Computed values

Within PBEsol, Rb2LiAuH6 (space group I4/mmm) (-1% uniaxial strain parallel to [100]) (remark: doubtful: two programs disagree under PBEsol) is found to have an effective mass of electrons of 0.76 m0. Within r2SCAN+rVV10, RhMnNi2Se8 (space group C2/m) (at 1 GPa) (remark: not the ground state) is found to have an a-axis lattice constant of 12.44 Å, a cell length b of 7.149 Å, a unit cell dimension c of 5.066 Å, a ρ of 6.684 g/cm3, a mean distance to the closest neighbouring atom of 2.402 Å and a shortest Rh–X distance (X in the first shell) of 2.450 Å. Within vdW-DF-cx, CsRb2AsO4 (space group I-42m) is found to have a ΔHf of -1.76 eV per atom. Within PBEsol, BaLuLiS2Te (space group Cmcm) is found to have an effective mass of electrons of 0.46 m0.